First-principles data

V5B2C2 in P6_3/mmc; DFT-PBE; V/N: 10.1 Å3/atom
Na2ZrSeO6 in R-3, -1% biaxial strain in the (0001) plane; PET-OMat-S (machine-learned potential); V/N: 11.3 Å3/atom